Computed values

cubic zinc sulphide, Sc replacing Zn, 1 in 27 / BEEF-vdW (remark: doubtful: the moment doesn't fit the electron count, so bands are partly filled on this k-mesh) / net spin magnetic moment per cell 0.747 μB / maximum local spin moment 0.495 μB
Sn5BiSe6 in C2/m, (010) surface, 12.4 Å film / HSE (remark: doubtful: it includes the strain energy of another functional's geometry) / γ_surf 0.18 J/m²
orthorhombic Cd3Hg2Te5 in Imm2, (100) slab, 9.2 Å film / vdW-DF3-opt2 / electron affinity (EA) 4.34 eV
Ag4Al3 in C2/m, (001) surface, 13.0 Å film / GGA-PBEsol / γ_surf 1.02 J/m²
Sc6Co3As2P in C2 / HSE / V/N 16.9 A^3/atom
AgMnSe2 in R3m / optPBE-vdW (remark: not the ground state) / mean density of states in a window of roughly ±0.2 eV centred on E_F 0.572 states/eV per atom / average Fermi velocity 3.149 10⁵ m/s / spin polarisation in the vicinity of the Fermi level 16.93 % / maximum local spin moment 3.538 μB
trigonal Sc6PdSi2 in P31m, neutral Sc-site vacancy (11-fold site), 27-atom cell / N12 / mean density of states in a window of roughly ±0.4 eV centred on E_F 1.213 states/eV per atom
Al3In3P2As3Sb in Pmm2 / CAM-B3LYP / calculated band-gap energy 3.71 eV
wurtzite copper(I) hydride, (11-20) slab, 8.5 Å film / HSE / electron affinity (EA) 3.48 eV
AuSn in Pnma, (100) surface, 4.3 Å film / HSE (remark: doubtful: it includes the strain energy of another functional's geometry) / γ_surf 0.57 J/m²
hexagonal Zr3CoAl3Sn2 in P-62m / r²SCAN / E_form -0.52 eV per atom
2H delafossite cuprous aluminate, Sb replacing Cu, 1 in 8 / HSE / calculated energy separation between the highest filled and lowest empty states 0.000 eV
In3GaAl2As6 in Cm, neutral Ga-on-Al antisite (site 1 of 2), 36-atom cell / HSE / calculated largest gap near E_F 1.058 eV / calculated energy separation between the highest filled and lowest empty states 1.058 eV
rhombohedral FeCoPtNi in R3m / GGA-PBEsol / mean density of states in a window of roughly ±0.2 eV centred on E_F 1.208 states/eV per atom / average Fermi velocity 2.609 10⁵ m/s / spin polarisation in the vicinity of the Fermi level -69.41 % / maximum local spin moment 2.692 μB
La2Rh2Bi, (100) film, about 8 Å thick (on the ordered crystal's own axes), with Nd for the outermost La / GGA-PBEsol / electron work function 3.04 eV
ScAgCuIn in F-43m, (110) surface, 13.8 Å film / GGA-PBEsol / γ_surf 1.35 J/m²
CaNi2In2 in I4/mmm, neutral Ca-on-In antisite, 25-atom cell / r²SCAN / mean density of states in a window of roughly ±0.4 eV centred on E_F 0.588 states/eV per atom
monoclinic ScAgF4 in P2_1/c / r²SCAN / E_form -3.21 eV per atom
orthorhombic Al2BAs3 in Imm2, (010) slab, 22.8 Å film / r²SCAN / electron affinity (EA) 3.94 eV
hexagonal Hf3IrAu2Al3 in P-62m, (10-10) slab, 11.6 Å film / r2SCAN+SOC / mean density of states in a window of roughly ±0.2 eV centred on E_F 0.439 states/eV per atom
orthorhombic In3Ga5P8 in Amm2, neutral P-site vacancy (site 2 of 5), 32-atom cell / HISS (remark: doubtful: the moment doesn't fit the electron count, so bands are partly filled on this k-mesh) / calculated largest gap near E_F 0.956 eV / calculated energy separation between the highest filled and lowest empty states 0.000 eV / net spin magnetic moment per cell 0.751 μB / maximum local spin moment 0.088 μB
tetragonal HfTaGe in I4/mmm, (100) slab, 7.7 Å film / WC / mean density of states in a window of roughly ±0.2 eV centred on E_F 1.006 states/eV per atom
LaNiBN in P4/nmm / MACE-MPA-0 (machine-learned potential) / E_form -1.00 eV per atom
rhombohedral AcGaF6 in R-3m / r2SCAN+D4 / V/N 12.7 A^3/atom
orthorhombic BaPbZr2O6 in Imm2 / r²SCAN / calculated band-gap energy 3.95 eV
tetragonal Zr3Pd4Sb4 in I-42m, neutral Zr-site vacancy (site 1 of 2), 33-atom cell / r²SCAN / average displacement of first-nearest-neighbor atoms away from the defect site -0.049 angstrom / greatest distance moved by any host atom 0.099 angstrom
rhombohedral SrPdF6 in R-3 / LC-ωPBE / calculated largest gap near E_F 10.27 eV / calculated energy separation between the highest filled and lowest empty states 10.27 eV
hexagonal Ga2TeS in P6_3mc, isolated sheet, 2 layers / SCAN+rVV10 (remark: doubtful) / electron affinity (EA) 3.76 eV
rhombohedral Ti2Ni3Cu3 in R32, (10-10) slab, 9.8 Å film / LDA / electron work function 4.32 eV
monoclinic TiCoNi2Si2 in P2_1/m, neutral Ni-site vacancy (4-fold site), 24-atom cell / LDA / mean density of states in a window of roughly ±0.4 eV centred on E_F 0.702 states/eV per atom
BaCaMgTe3 in Cmcm, neutral Te vacancy (6-fold site), 36-atom cell / GGA-PBEsol / calculated largest gap near E_F 0.872 eV / calculated energy separation between the highest filled and lowest empty states 0.872 eV
Hf6VSb2 in P31m, neutral Hf-on-Sb antisite, 27-atom cell / HISS / mean density of states in a window of roughly ±0.4 eV centred on E_F 0.593 states/eV per atom